B20 manganese monosilicide, +3% axial strain in the [110] direction; PBEsol; net magnetic moment μ: 0.49 μ_B/atom; vs measured: unstrained MnSi (P213): saturation moment per atom 0.2 μB (magnetization measurement)
Ge3As4 (space group P-43m); LDA; Hill shear modulus: 30.51 GPa; Hill Young's modulus EH: 77.48 GPa; stiffness matrix element C11: 88.27 GPa; stiffness matrix element C12: 39.93 GPa; stiffness matrix element C44: 35.65 GPa; Hill-averaged Poisson ratio: 0.270
Zn3N2O8 (space group #14); PBE0@PBE; computed Eg: 5.92 eV
marcasite-type ruthenium diphosphide (space group #58), +2% axial strain in the [100] direction; LDA; me*: 0.60 m₀